Calculations on ZnAl2SnN4 (I-42m) with DFT (PBEsol) yield a C13 of 141.4 GPa, a C33 of 245.2 GPa, a C44 of 128.9 GPa, a polycrystalline Poisson's ratio ν (Hill average) of 0.283, a longitudinal wave speed cL in a polycrystal of 7.543 km/s and a speed of sound (shear waves, polycrystal) of 4.151 km/s.
Calculations on Al4CuCo5 (P4/mmm, no. 123) with DFT (PBEsol) yield a C13 of 145.2 GPa, a C33 of 299.0 GPa, a C44 of 154.0 GPa, a largest on-site spin moment of 0.397 μ_B and a polycrystalline Poisson's ratio ν (Hill average) of 0.251.
Calculations on RhNaS2 (R3m, no. 160) with DFT (PBEsol) yield a C13 of 43.45 GPa, a C33 of 93.54 GPa, a C44 of 15.61 GPa, a polycrystalline Poisson's ratio ν (Hill average) of 0.328, a longitudinal wave speed cL in a polycrystal of 4.984 km/s and a speed of sound (shear waves, polycrystal) of 2.521 km/s.
Calculations on Ga2ZnTi (P4/mmm, no. 123) with DFT (PBEsol) yield a C13 of 67.61 GPa, a C33 of 223.7 GPa, a C44 of 71.15 GPa, a polycrystalline Poisson's ratio ν (Hill average) of 0.236, a longitudinal wave speed cL in a polycrystal of 5.507 km/s and a speed of sound (shear waves, polycrystal) of 3.236 km/s.